Computed values

a KSbO2(001) slab (space group C2/c) (slab thickness = 6.9 Å) was studied in hybrid DFT (HSE06), where its electron affinity equals 2.28 eV.
Within LAK, the (110) facet of niobium monophosphide (NbP) (space group I41md) (slab thickness = 8.2 Å) is found to have an electron affinity of 3.87 eV.
Within DFT (PBE), a sheet of gallium(II) selenide (GaSe) is found to have an electron affinity of 4.01 eV.
A sheet of Sn3S4Se2 (space group Cm) (2 layers thick) was studied in DFT (LDA) (remark: doubtful), where its electron affinity equals 5.25 eV.
Within DFT (PBE), a sheet of Pb2Sn2SO3 is found to have an electron affinity of 2.55 eV.
As measured, MgO (Fm-3m) has an electron affinity of 0.85 eV. a wurtzite magnesia(10-10) slab (slab thickness = 14.3 Å) was studied in r2SCAN+D3(BJ), where its electron affinity equals 2.16 eV.
A (001) film of AgCl (about 11 Å thick, with Na for the outermost Ag) was studied in r2SCAN+rVV10, where its electron affinity equals 2.52 eV.
A sheet of tetragonal barium tin tetrafluoride (1 monolayer) was studied in PBE+D3(BJ), where its electron affinity equals 1.41 eV.